Relaxed structures from a DFT study of an O vacancy near the interface of HfO2 on In-terminated InP(001)

They can include metastable forms and reference structures, such as a clean host or a free molecule. Learned potentials proposed many of the starting structures, and made any amorphous part.

A periodic cell (H2Hf40In48O90P40, charge -1, net moment 1 μB), relaxed in r2SCAN:
220
Lattice="11.8136 0 0 0 11.8136 0 -0.8021 0.7051 27.9106" pbc="T T T"
In 9.189 5.563 0.116
O 1.278 1.611 0.209
In 5.289 9.176 0.198
In 11.609 8.837 0.261
In 8.856 0.151 0.614
H 9.841 10.461 0.606
In 11.564 3.132 0.745
In 2.732 0.099 1.078
P 7.168 4.525 1.449
P 10.019 7.448 1.641
P 3.989 7.529 1.611
P 1.316 4.854 1.689
P 6.961 10.524 1.653
P 4.286 1.922 1.772
P 1.046 10.359 1.961
P 10.031 1.748 2.148
In 5.648 6.073 2.963
In 8.473 9.019 3.066
In 5.623 0.208 3.221
In 2.673 3.338 3.219
In 11.543 6.103 3.233
In 8.416 3.256 3.327
In 2.664 8.93 3.314
In 11.512 0.157 3.438
P 7.041 7.536 4.578
P 1.257 1.733 4.687
P 4.217 4.732 4.661
P 10.001 4.682 4.719
P 9.944 10.431 4.683
P 4.114 10.542 4.685
P 7.036 1.676 4.754
P 1.144 7.553 4.782
In 5.613 9.039 6.124
In 2.664 0.225 6.194
In 8.554 0.172 6.173
In 5.576 3.199 6.192
In 11.495 3.151 6.151
In 2.694 6.12 6.201
In 8.514 6.147 6.175
In 11.474 9.061 6.212
P 10.044 1.646 7.639
P 1.151 4.651 7.604
P 7.085 10.504 7.626
P 1.145 10.577 7.645
P 4.108 1.728 7.655
P 7.06 4.66 7.671
P 4.136 7.623 7.669
P 10.001 7.586 7.658
In 8.561 3.148 9.107
In 2.605 3.212 9.114
In 11.497 6.114 9.121
In 2.624 9.104 9.135
In 5.625 12.04 9.056
In 5.587 6.137 9.184
In 8.567 9.065 9.157
In 11.498 12.008 9.201
P 4.138 10.618 10.534
P 7.074 1.668 10.568
P 1.149 1.762 10.606
P 10.039 4.616 10.572
P 4.02 4.7 10.615
P 1.119 7.631 10.59
P 7.113 7.592 10.629
P 10.057 10.475 10.675
In 2.686 0.309 12.006
In 5.562 3.185 11.99
In 5.613 9.139 12
In -0.305 3.225 12.148
In 8.534 6.006 12.102
In 2.563 6.214 12.141
In 8.569 12.019 12.069
In -0.327 8.97 12.256
P 9.952 1.744 13.527
P 7.016 4.55 13.478
P 4.134 7.758 13.479
P 1.315 10.602 13.456
P 4.151 1.723 13.588
P 7.037 10.575 13.563
P 1.01 4.835 13.669
P 10.005 7.358 13.697
In 2.896 3.584 14.744
In 11.363 11.886 14.699
In 5.735 6.269 14.855
In 8.501 9.014 14.926
In 2.921 9.367 15.029
In 5.714 12.14 15.104
In 8.415 3.093 15.213
O 10.333 10.087 15.206
O 4.041 5.196 15.597
In 11.321 6.113 15.623
O 7.084 1.542 16.009
H 1.856 8.591 16.141
O 4.323 10.662 16.055
O 8.321 6.114 16.736
O 2.493 3.313 16.783
O -0.191 11.804 16.763
O 10.737 4.59 16.924
O 11.203 7.758 17.048
O 8.457 9.025 17.049
O 1.142 5.787 17.089
Hf 10.781 9.805 17.11
Hf 3.272 5.272 17.453
O 4.91 1.243 17.702
Hf 8.857 4.441 17.754
O 6.706 11.325 17.753
O 6.973 3.728 17.893
O 3.065 7.287 17.902
Hf 7.365 7.316 17.95
O 9.136 2.142 17.972
Hf 4.73 10.966 17.976
Hf 7.086 1.638 18.129
Hf 3.178 2.093 18.245
O 0.761 9.479 18.218
O 9.68 11.079 18.199
O 0.549 2.392 18.293
O 5.862 8.814 18.273
Hf 10.853 1.053 18.363
O 4.316 3.887 18.444
O 5.504 6.285 18.363
Hf 0.986 7.453 18.388
Hf 0.199 4.284 18.542
O 2.824 11.825 18.514
Hf 7.977 10.234 18.92
O 1.953 5.143 19.231
O 10.118 4.352 19.411
O 7.909 5.757 19.36
Hf 4.364 7.74 19.387
O 8.524 8.164 19.387
Hf 5.958 4.563 19.54
O 3.972 9.807 19.551
O 0.286 11.702 19.583
Hf 1.827 10.396 19.71
O 6.218 2.583 19.91
O 7.689 12.282 19.855
O -0.416 7.075 20.058
O 2.12 8.187 20.058
O 3.026 2.531 20.181
O 10.399 1.518 20.494
O 9.49 10.232 20.542
O 4.155 5.61 20.558
Hf 9.363 6.762 20.624
O 6.77 9.833 20.61
O 0.354 3.997 20.694
O 4.966 12.113 20.709
Hf 2.298 4.357 21.141
Hf 10.308 3.382 21.323
Hf 10.943 11.516 21.279
Hf 6.752 1.383 21.386
O 4.893 8.01 21.406
O 0.514 9.889 21.428
Hf 4.944 10.232 21.455
O 2.811 11.081 21.531
O 6.443 4.923 21.593
Hf 3.347 1.275 21.758
O 9.277 5.115 21.798
Hf 0.924 7.788 21.755
O 8.218 2.695 22.046
Hf 8.23 9.901 22.012
O 8.476 7.848 22.211
O 1.981 2.735 22.357
O 1.795 5.972 22.411
Hf 5 6.144 22.36
O 4.971 2.101 22.548
O 6.704 11.352 22.607
O 0.474 12.288 22.615
O 9.615 11.251 22.823
O -0.561 7.649 22.976
O 2.225 8.72 23.083
O -0.653 3.388 23.198
Hf 7.821 4.463 23.187
O 3.906 4.563 23.153
Hf 1.622 10.678 23.286
O 4.566 10.158 23.437
O 2.775 0.787 23.783
O 6.565 6.097 23.84
Hf 0.747 2.089 23.901
O 8.099 9.705 24.085
O 4.044 6.824 24.166
O 9.092 5.856 24.269
O -0.079 9.976 24.286
Hf 4.551 2.983 24.383
O 6.505 3.249 24.367
Hf 2.239 5.652 24.449
Hf 8.097 7.646 24.425
Hf 6.28 10.75 24.582
O 10.845 0.86 24.722
O 8.915 3.329 24.668
O 2.178 3.575 24.714
O 6.076 8.49 24.727
O 0.188 5.864 24.831
Hf 3.694 8.805 24.836
Hf 9.87 10.745 24.773
Hf -0.107 8.005 24.935
O 5.338 0.853 24.969
Hf 10.429 4.585 25.122
O 2.425 10.375 25.157
O 7.965 11.836 25.328
O 1.972 7.565 25.397
O 9.781 8.494 25.378
Hf 7.707 1.997 25.58
Hf 5.528 6.566 25.708
O -0.081 3.156 25.816
Hf 3.462 12.067 25.769
O 1.449 1.174 25.952
O 4.953 4.657 25.966
O 4.828 10.383 26.063
O 7.427 6.889 26.319
O 3.741 2.357 26.36
Hf -0.634 1.138 26.614
Hf 1.851 3.205 26.69
O 2.2 5.171 26.738
O 4.289 7.819 26.666
O 10.656 11.011 26.706
O 9.333 1.845 26.936
O 9.835 4.995 27.094
O 0.116 8.173 27.092
O 6.74 2.233 27.307
In 1.849 7.075 27.605
O 3.198 11.563 27.739
In 5.141 3.486 27.778

A periodic cell (H2Hf40In48O90P40), relaxed in r2SCAN:
220
Lattice="11.8136 0 0 0 11.8136 0 -0.8021 0.7051 27.9106" pbc="T T T"
In 9.202 5.573 0.121
O 1.291 1.608 0.22
In 5.299 9.194 0.233
In 11.635 8.834 0.274
In 8.848 0.163 0.617
H 9.825 10.478 0.567
In 11.556 3.128 0.732
In 2.742 0.105 1.107
P 7.181 4.535 1.454
P 3.995 7.53 1.616
P 10.027 7.458 1.643
P 1.315 4.849 1.68
P 6.967 10.538 1.677
P 4.298 1.927 1.789
P 1.053 10.361 1.973
P 10.032 1.75 2.152
In 5.656 6.075 2.968
In 8.48 9.023 3.076
In 5.627 0.215 3.244
In 2.677 3.343 3.22
In 11.55 6.105 3.231
In 8.422 3.261 3.336
In 2.67 8.928 3.324
In 11.514 0.161 3.443
P 7.054 7.531 4.583
P 1.266 1.733 4.686
P 4.225 4.73 4.662
P 10.012 4.685 4.722
P 9.953 10.429 4.69
P 4.118 10.54 4.696
P 7.045 1.682 4.767
P 1.15 7.548 4.786
In 11.503 3.15 6.146
In 5.623 9.032 6.121
In 2.666 0.223 6.198
In 8.56 0.168 6.174
In 5.578 3.198 6.2
In 2.704 6.114 6.199
In 8.528 6.148 6.183
In 11.482 9.057 6.214
P 10.059 1.637 7.632
P 1.161 4.645 7.603
P 7.094 10.493 7.624
P 4.111 1.723 7.665
P 7.073 4.653 7.675
P 4.146 7.616 7.666
P 10.014 7.588 7.673
P 1.152 10.571 7.652
In 5.628 12.02 9.045
In 8.576 3.132 9.094
In 2.594 3.197 9.116
In 11.522 6.113 9.119
In 2.635 9.092 9.126
In 5.601 6.135 9.173
In 8.578 9.071 9.165
In 11.499 12 9.199
P 7.109 1.622 10.548
P 4.143 10.602 10.534
P 1.14 1.748 10.62
P 10.066 4.597 10.555
P 4.023 4.696 10.597
P 1.134 7.634 10.602
P 7.12 7.592 10.629
P 10.067 10.478 10.697
In 5.565 3.136 11.893
In 5.635 9.152 12
In 2.667 12.083 11.997
In 8.586 6.016 12.055
In 2.584 6.214 12.131
In 8.579 12.002 12.111
In -0.316 3.208 12.16
In -0.317 8.972 12.267
P 7.023 4.524 13.358
P 4.191 1.677 13.517
P 4.153 7.768 13.492
P 1.296 10.604 13.501
P 9.917 1.774 13.578
P 7.08 10.516 13.608
P 1.051 4.81 13.66
P 10.022 7.352 13.687
In 2.951 3.518 14.663
In 5.719 6.186 14.686
In 11.31 11.882 14.73
In 8.435 8.863 15.01
In 2.925 9.374 15.045
In 5.732 12.115 15.058
In 8.302 3.164 15.189
O 10.281 10.087 15.223
O 4.105 5.152 15.577
In -0.438 6.109 15.562
O 7.137 7.175 15.902
O 6.947 1.637 16.022
O 4.332 10.676 16.044
H 1.958 8.567 16.23
O 2.467 3.235 16.68
O -0.229 11.834 16.796
O 10.673 4.718 16.981
O 11.241 7.767 16.985
O 1.125 5.759 17.056
Hf 10.734 9.814 17.118
O 8.607 9.086 17.169
Hf 3.137 5.195 17.338
O 4.844 1.233 17.766
Hf 8.93 4.146 17.841
O 6.697 11.331 17.765
O 9.04 2.028 17.915
O 3.15 7.168 17.895
Hf 7.322 7.45 17.905
O 6.967 3.808 18.028
Hf 4.712 10.957 17.97
Hf 6.96 1.616 18.153
Hf 3.039 2.038 18.237
O 5.813 8.829 18.244
O 0.733 9.473 18.237
O 0.648 2.375 18.313
Hf 0.996 7.458 18.349
O 9.727 11.122 18.303
Hf 10.86 1.06 18.426
O 4.214 3.893 18.39
O 2.782 11.782 18.474
Hf 0.196 4.259 18.573
O 5.779 6.337 18.717
O 8.579 5.956 18.803
Hf 8.007 10.31 18.996
O 1.941 5.098 19.207
O 10.169 3.834 19.362
Hf 4.375 7.735 19.404
O 8.315 8.264 19.521
Hf 5.722 4.456 19.598
O 3.96 9.801 19.558
O 0.31 11.718 19.615
Hf 1.817 10.378 19.714
O 6.124 2.521 19.93
O 7.668 12.304 19.878
O -0.414 7.083 19.974
O 2.133 8.15 20.02
O 3.009 2.512 20.169
Hf 9.406 6.884 20.543
O 10.399 1.456 20.557
O 4.081 5.513 20.616
O 9.498 10.205 20.598
O 0.304 4.105 20.718
O 6.728 9.905 20.66
O 4.954 12.106 20.758
Hf 2.253 4.354 21.158
Hf 10.963 11.473 21.321
Hf 6.731 1.375 21.441
Hf 10.281 3.325 21.376
O 4.849 7.979 21.414
O 0.537 9.861 21.419
O 6.456 4.959 21.53
Hf 4.905 10.225 21.475
O 2.802 11.08 21.538
O 9.261 5.144 21.596
Hf 3.34 1.278 21.777
Hf 0.984 7.782 21.771
O 8.229 2.715 22.026
Hf 8.207 9.915 22.058
O 1.952 2.73 22.348
O 8.475 7.884 22.254
O 1.829 5.97 22.431
Hf 4.991 6.128 22.381
O 4.962 2.12 22.556
O 0.481 12.269 22.645
O 6.729 11.413 22.667
O -0.524 7.645 22.949
O 9.618 11.25 22.852
Hf 7.842 4.498 23.148
O 2.252 8.716 23.083
O -0.64 3.391 23.222
O 3.929 4.556 23.211
Hf 1.643 10.676 23.311
O 4.586 10.158 23.461
O 2.774 0.781 23.791
O 6.573 6.082 23.822
Hf 0.754 2.079 23.929
O 8.092 9.723 24.131
O 9.126 5.852 24.179
O 4.061 6.823 24.183
O 6.545 3.25 24.328
O -0.065 9.976 24.288
Hf 4.588 2.99 24.426
Hf 8.114 7.649 24.408
Hf 2.266 5.642 24.483
O 8.933 3.354 24.637
Hf 6.289 10.779 24.619
O 10.852 0.864 24.741
O 2.181 3.561 24.725
O 6.085 8.472 24.735
O 0.206 5.869 24.831
Hf 9.88 10.744 24.796
Hf -0.085 8.001 24.93
Hf 3.725 8.798 24.87
O 5.329 0.864 24.984
Hf 10.445 4.593 25.12
O 2.445 10.369 25.173
O 1.993 7.569 25.409
O 9.8 8.48 25.354
O 7.98 11.862 25.355
Hf 7.752 2.027 25.585
Hf 5.556 6.558 25.718
O -0.075 3.164 25.833
Hf 3.463 12.07 25.792
O 1.453 1.177 25.957
O 4.989 4.636 25.968
O 4.841 10.385 26.091
O 7.465 6.852 26.296
O 3.745 2.36 26.386
Hf -0.622 1.139 26.636
Hf 1.859 3.207 26.706
O 2.226 5.175 26.73
O 4.322 7.803 26.68
O 10.667 11.01 26.721
O 9.362 1.887 26.943
O 9.84 5.008 27.082
O 0.122 8.172 27.083
O 6.757 2.248 27.299
In 1.847 7.071 27.621
In 5.157 3.488 27.803
O 3.199 11.57 27.756

A periodic cell (H2Hf40In48O90P40, charge +1, net moment 1 μB), relaxed in r2SCAN:
220
Lattice="11.8136 0 0 0 11.8136 0 -0.8021 0.7051 27.9106" pbc="T T T"
In 9.176 5.594 0.142
O 1.273 1.624 0.191
In 5.303 9.218 0.218
In 11.604 8.877 0.273
In 8.869 0.168 0.625
H 9.878 10.484 0.621
In 11.586 3.157 0.776
In 2.74 0.124 1.087
P 7.192 4.521 1.474
P 4.026 7.539 1.616
P 1.359 4.864 1.701
P 10.049 7.459 1.661
P 6.995 10.533 1.671
P 4.315 1.921 1.791
P 1.076 10.367 1.973
P 10.062 1.752 2.159
In 5.69 6.083 2.982
In 8.513 9.028 3.088
In 5.661 0.216 3.243
In 2.721 3.349 3.239
In 11.589 6.122 3.246
In 2.708 8.942 3.323
In 8.463 3.267 3.354
In 11.552 0.167 3.455
P 7.103 7.53 4.604
P 1.314 1.732 4.707
P 4.275 4.727 4.684
P 10.069 4.685 4.741
P 9.999 10.43 4.707
P 4.167 10.538 4.711
P 7.09 1.672 4.777
P 1.204 7.555 4.802
In 5.673 9.028 6.139
In 2.726 0.226 6.216
In 8.612 0.169 6.191
In 5.635 3.189 6.216
In 11.568 3.159 6.172
In 2.761 6.121 6.215
In 8.598 6.158 6.2
In 11.543 9.067 6.231
P 1.248 4.639 7.641
P 7.164 10.475 7.648
P 10.114 1.645 7.653
P 4.186 1.704 7.701
P 7.137 4.655 7.683
P 4.208 7.609 7.698
P 10.104 7.58 7.707
P 1.222 10.568 7.683
In 8.641 3.152 9.107
In 5.699 11.985 9.077
In 2.697 3.2 9.153
In -0.183 6.12 9.159
In 5.672 6.12 9.191
In 2.709 9.092 9.161
In 8.654 9.055 9.184
In -0.243 12.016 9.205
P 7.169 1.637 10.558
P 1.223 1.75 10.643
P 10.137 4.615 10.581
P 4.243 10.556 10.598
P 4.141 4.677 10.668
P 1.277 7.599 10.679
P 7.202 7.562 10.656
P 10.143 10.483 10.707
In 5.636 3.088 11.982
In 2.765 12.086 12.001
In 8.662 6.015 12.1
In 5.732 9.082 12.071
In 8.641 12.019 12.079
In -0.18 3.283 12.153
In 2.768 6.211 12.248
In -0.221 8.975 12.249
P 7.213 4.399 13.437
P 10.109 1.722 13.543
P 1.456 10.536 13.476
P 4.191 1.697 13.605
P 7.119 10.6 13.59
P 1.094 4.88 13.706
P 10.037 7.441 13.714
P 4.467 7.613 13.693
In -0.274 11.874 14.688
In 2.912 3.53 14.762
In 5.944 5.859 14.994
In 8.62 9.137 14.991
In 8.411 2.819 15.117
In 3.001 9.195 15.054
In 5.668 12.05 15.116
O 10.472 10.112 15.298
In 11.357 6.254 15.588
O 4.122 5.089 15.677
H 1.753 8.326 15.889
O 7.074 1.467 15.996
O 4.274 10.606 16.082
O 7.505 6.112 16.444
O 2.455 3.281 16.786
O -0.067 11.94 16.767
O 10.449 4.884 16.905
O 8.08 8.988 16.991
O 1.031 5.768 17.072
O 11.18 7.897 17.109
Hf 11.079 9.984 17.172
Hf 3.212 5.243 17.475
O 4.874 1.226 17.662
O 9.042 2.231 17.831
O 6.825 3.694 17.827
Hf 8.69 4.406 17.775
O 6.629 11.298 17.782
O 2.979 7.262 17.862
Hf 7.115 7.386 17.932
Hf 4.668 10.914 18.007
O 9.648 11.086 18.028
Hf 6.968 1.609 18.138
O 1.051 9.472 18.104
Hf 3.152 2.072 18.238
O 0.355 2.517 18.205
O 5.613 8.765 18.24
Hf 10.763 1.124 18.353
O 5.328 6.256 18.406
Hf 0.959 7.442 18.389
O 4.226 3.868 18.495
Hf 0.033 4.384 18.535
O 2.795 11.835 18.553
Hf 8.002 10.23 18.861
O 1.844 5.189 19.208
O 7.849 5.754 19.208
O 8.412 8.159 19.326
O 9.957 4.26 19.366
Hf 4.191 7.713 19.45
O 0.161 11.595 19.447
Hf 5.864 4.564 19.55
O 3.898 9.801 19.606
O 7.689 0.526 19.814
Hf 1.815 10.405 19.75
O 6.164 2.588 19.9
O -0.497 7.079 20.038
O 2.078 8.141 20.078
O 2.907 2.512 20.16
O 10.389 1.522 20.424
O 6.743 9.869 20.542
O 9.464 10.246 20.461
O 0.239 4.057 20.644
O 4.053 5.589 20.597
Hf 9.295 6.803 20.589
O 4.935 12.126 20.688
Hf 2.195 4.372 21.118
Hf 10.923 11.516 21.247
Hf 10.222 3.376 21.334
Hf 6.713 1.393 21.386
O 4.869 8.005 21.41
O 0.483 9.898 21.395
Hf 4.933 10.245 21.454
O 2.791 11.102 21.546
O 6.409 4.953 21.558
O 9.219 5.14 21.736
Hf 3.31 1.302 21.762
Hf 0.879 7.781 21.795
O 8.196 2.703 22.024
Hf 8.202 9.92 21.964
O 8.454 7.875 22.155
O 1.926 2.769 22.337
O 1.743 5.964 22.417
Hf 4.962 6.144 22.378
O 4.946 2.125 22.527
O 6.676 11.356 22.572
O 0.451 12.305 22.562
O 9.599 11.249 22.767
O -0.601 7.669 23
O 2.182 8.734 23.072
O 11.112 3.377 23.156
Hf 7.801 4.492 23.194
O 3.897 4.577 23.208
Hf 1.592 10.696 23.292
O 4.562 10.143 23.432
O 2.735 0.812 23.768
O 6.545 6.104 23.83
Hf 0.705 2.106 23.887
O 8.082 9.716 24.032
O 9.075 5.874 24.237
O 4.025 6.845 24.172
O 6.501 3.248 24.341
O -0.105 9.991 24.271
Hf 4.547 3 24.399
Hf 8.083 7.669 24.436
Hf 2.216 5.662 24.474
Hf 6.259 10.754 24.576
O 10.828 0.863 24.698
O 8.895 3.365 24.665
O 2.13 3.582 24.699
O 6.085 8.498 24.746
O 0.155 5.888 24.849
Hf 9.846 10.762 24.752
O 5.309 0.853 24.947
Hf 3.675 8.815 24.858
Hf -0.126 8.026 24.968
O 2.408 10.394 25.146
Hf 10.393 4.621 25.171
O 7.951 11.847 25.291
O 1.952 7.589 25.4
O 9.751 8.523 25.384
Hf 7.703 2.007 25.578
Hf 5.52 6.571 25.716
O -0.116 3.163 25.791
Hf 3.442 12.083 25.768
O 1.426 1.185 25.94
O 4.969 4.653 25.979
O 4.811 10.388 26.06
O 3.718 2.374 26.35
O 7.429 6.884 26.314
Hf -0.646 1.147 26.602
Hf 1.83 3.215 26.672
O 2.192 5.189 26.706
O 4.276 7.817 26.662
O 10.638 11.019 26.68
O 9.319 1.85 26.919
O 9.831 5.021 27.12
O 0.108 8.196 27.103
O 6.728 2.226 27.297
In 1.846 7.089 27.623
O 3.201 11.59 27.735
In 5.147 3.49 27.799

A periodic cell (H2Hf40In48O90P40, charge +1, net moment 1 μB), relaxed in r2SCAN:
220
Lattice="11.8136 0 0 0 11.8136 0 -0.8021 0.7051 27.9106" pbc="T T T"
In 9.178 5.589 0.128
O 1.287 1.624 0.209
In 11.649 8.839 0.27
In 5.292 9.254 0.255
In 8.845 0.184 0.621
H 9.818 10.499 0.565
In 11.566 3.158 0.748
In 2.73 0.134 1.119
P 7.174 4.537 1.461
P 10.031 7.472 1.64
P 4.005 7.555 1.614
P 1.338 4.875 1.671
P 6.971 10.566 1.695
P 4.301 1.939 1.802
P 1.052 10.373 1.977
P 10.039 1.768 2.151
In 5.661 6.091 2.969
In 8.487 9.034 3.076
In 2.679 3.364 3.223
In 11.561 6.117 3.224
In 5.627 0.234 3.263
In 8.431 3.273 3.343
In 2.675 8.944 3.327
In 11.514 0.175 3.448
P 7.063 7.543 4.588
P 1.275 1.744 4.691
P 4.232 4.744 4.667
P 10.029 4.698 4.728
P 9.958 10.439 4.695
P 4.124 10.549 4.711
P 7.055 1.693 4.78
P 1.158 7.557 4.79
In 5.633 9.04 6.128
In 2.673 0.236 6.204
In 8.567 0.172 6.18
In 5.585 3.21 6.201
In 11.521 3.162 6.153
In 2.711 6.124 6.201
In 8.541 6.159 6.182
In 11.489 9.068 6.213
P 10.068 1.646 7.634
P 1.187 4.648 7.624
P 7.106 10.497 7.642
P 4.125 1.732 7.677
P 7.086 4.66 7.678
P 4.158 7.618 7.676
P 10.025 7.597 7.682
P 1.159 10.58 7.659
In 8.584 3.135 9.089
In 2.626 3.205 9.139
In 11.535 6.12 9.117
In 2.644 9.098 9.121
In 5.638 12.028 9.053
In 5.616 6.135 9.172
In 8.587 9.069 9.177
In 11.506 12.013 9.194
P 4.154 10.601 10.537
P 7.125 1.631 10.566
P 1.146 1.756 10.63
P 10.069 4.603 10.556
P 4.075 4.69 10.639
P 1.153 7.633 10.605
P 7.131 7.58 10.648
P 10.078 10.49 10.706
In 5.603 3.124 11.949
In 5.641 9.146 11.999
In 2.678 12.084 11.986
In -0.285 3.249 12.148
In 8.612 6.019 12.066
In 2.604 6.215 12.132
In 8.569 11.984 12.113
In -0.301 8.973 12.253
P 7.069 4.534 13.449
P 4.186 1.669 13.529
P 4.17 7.762 13.501
P 1.319 10.592 13.489
P 9.979 1.745 13.572
P 7.077 10.508 13.618
P 1.059 4.83 13.664
P 10.027 7.373 13.684
In 2.94 3.511 14.659
In 5.702 6.192 14.738
In 11.354 11.845 14.742
In 8.431 8.858 15.02
In 2.909 9.342 15.049
In 8.258 2.927 15.08
In 5.677 12.059 15.059
O 10.279 10.082 15.229
In 11.357 6.128 15.545
O 4.079 5.149 15.581
O 7.157 7.154 15.921
O 6.928 1.596 15.993
O 4.304 10.652 16.058
H 1.904 8.531 16.2
O 2.442 3.223 16.668
O -0.231 11.825 16.803
O 10.566 4.676 16.876
O 11.197 7.76 16.994
O 1.047 5.73 17.07
Hf 10.709 9.811 17.127
O 8.582 9.095 17.173
Hf 3.091 5.181 17.335
O 4.833 1.237 17.743
O 9.019 2.059 17.823
O 6.674 11.336 17.753
Hf 8.896 4.176 17.854
O 3.098 7.155 17.882
Hf 7.295 7.465 17.922
O 6.931 3.806 17.952
Hf 4.692 10.952 17.982
Hf 6.933 1.616 18.158
Hf 3.027 2.035 18.225
O 5.782 8.839 18.244
O 0.707 9.47 18.231
O 0.6 2.396 18.287
O 9.694 11.14 18.285
Hf 10.836 1.062 18.41
O 4.191 3.895 18.375
Hf 0.956 7.457 18.354
O 2.766 11.787 18.467
Hf 0.148 4.266 18.559
O 5.737 6.343 18.686
O 8.52 5.95 18.835
Hf 7.985 10.322 18.997
O 1.909 5.073 19.189
O 10.108 3.864 19.352
Hf 4.329 7.729 19.398
O 8.304 8.273 19.521
Hf 5.701 4.476 19.576
O 3.924 9.795 19.552
O 0.287 11.729 19.598
Hf 1.79 10.384 19.71
O 7.649 0.517 19.854
O 6.123 2.543 19.906
O -0.441 7.08 19.969
O 2.105 8.146 20.011
O 2.988 2.511 20.152
O 10.368 1.468 20.526
O 4.056 5.517 20.59
Hf 9.383 6.9 20.576
O 9.465 10.23 20.588
O 0.265 4.094 20.686
O 6.707 9.923 20.656
O 4.936 12.108 20.733
Hf 2.221 4.35 21.143
Hf 10.939 11.487 21.309
Hf 6.702 1.389 21.441
Hf 10.249 3.326 21.383
O 4.828 7.979 21.395
O 0.507 9.87 21.401
O 6.436 4.966 21.508
Hf 4.878 10.225 21.464
O 2.78 11.087 21.526
O 9.244 5.151 21.604
Hf 3.317 1.282 21.768
Hf 0.964 7.79 21.768
O 8.207 2.72 22.016
Hf 8.185 9.933 22.063
O 1.923 2.729 22.327
O 8.453 7.897 22.255
O 1.799 5.968 22.407
Hf 4.968 6.126 22.368
O 4.946 2.122 22.538
O 0.454 12.275 22.633
O 6.72 11.438 22.663
O 9.605 11.25 22.849
O -0.551 7.653 22.935
O 2.244 8.732 23.052
O -0.663 3.383 23.202
Hf 7.82 4.508 23.151
O 3.909 4.552 23.19
Hf 1.614 10.682 23.304
O 4.582 10.16 23.449
O 2.748 0.786 23.776
O 6.546 6.083 23.811
Hf 0.73 2.081 23.922
O 8.062 9.731 24.132
O 9.098 5.865 24.186
O 4.037 6.821 24.162
O 6.53 3.245 24.314
O -0.087 9.975 24.282
Hf 4.572 2.994 24.422
Hf 8.082 7.658 24.421
Hf 2.237 5.646 24.463
O 8.918 3.369 24.627
Hf 6.262 10.794 24.621
O 10.831 0.867 24.738
O 2.158 3.564 24.704
O 6.052 8.469 24.744
O 0.176 5.872 24.817
Hf 9.86 10.752 24.799
Hf -0.118 8 24.929
Hf 3.705 8.799 24.855
O 5.293 0.866 24.971
Hf 10.415 4.609 25.141
O 2.428 10.374 25.157
O 1.963 7.579 25.362
O 9.771 8.488 25.36
O 7.959 11.872 25.35
Hf 7.745 2.036 25.584
Hf 5.523 6.553 25.71
O -0.096 3.173 25.819
Hf 3.432 12.077 25.786
O 1.431 1.187 25.941
O 4.977 4.626 25.955
O 4.817 10.386 26.094
O 7.432 6.851 26.298
O 3.721 2.369 26.377
Hf -0.636 1.15 26.634
Hf 1.841 3.223 26.688
O 2.214 5.191 26.699
O 4.254 7.771 26.662
O 10.654 11.018 26.719
O 9.349 1.903 26.934
O 9.825 5.025 27.092
O 0.135 8.183 27.072
O 6.741 2.251 27.292
In 1.895 7.107 27.583
In 5.143 3.488 27.804
O 3.175 11.598 27.752
